DyIrIn (#189), (11-21) slab | RPBE | carbon adsorption energy calculated with the RPBE functional 2.494 eV | energy of adsorption of CH3 (GGA-RPBE) 0.55 eV | ΔE_C* − ΔE_CH3* from RPBE 1.94 eV
ZrSn2F8 (#2), (001) slab | r²SCAN+rVV10 | valence band maximum below the vacuum level 6.5 eV
Hf2CoPd (C2/m) | r2SCAN | incompressibility 155 GPa
KSrFe4As4 (#123) | r2SCAN | incompressibility 46 GPa
NaSc3Te4 (#139) | r²SCAN+rVV10 | atomic volume 26 Å³ per atom
ErAgSn (P63mc) | r²SCAN+rVV10 | atomic volume 23 Å³ per atom
ZnGaAsS (#160) | optB86b-vdW | atomic volume 22 Å³ per atom
Ag2MoBr6 (#163) | r²SCAN+rVV10 | maximum local magnetic moment 1.76 μB | saturation magnetization 0.10 T | energy advantage of parallel spin alignment over the best alternative arrangement 28 meV per magnetic atom
Sr3CaO4 (Pm-3m) | r2SCAN | formation energy per atom -3.0 eV/atom
CaLaAgF6 (#143) | PBE0 | total magnetic moment per atom 0.0 μB per atom
Ag2CdZn3Ga2S8 (#1) | the study of doping limits (r²SCAN, against HSE06's band edges) | CBM energy minus n-type Fermi-level pinning energy 0.73 eV | p-type pinning level E_pin − E_VBM 0.68 eV | lower of the two doping limits, each measured into the gap from its band edge 0.68 eV
AsSe2 (#5), (20-3) slab | the study of adsorption in HSE06 (starting from r²SCAN+rVV10's structures) | adsorption energy E_ads of CO calculated with the HSE06 hybrid functional -0.03 eV
BaMg2(AsO4)2 (#148) | r2SCAN | atomic volume 13 Å³ per atom
CaLaFeSnO6 (#7) | r2SCAN | atomic volume 12 Å³ per atom
Hf5Zr2N2 (#12), (401) slab | PBEsol | surface energy σ 1.7 J/m²
CsGeTaS5 (#2) | r²SCAN+rVV10 | atomic volume 26 Å³ per atom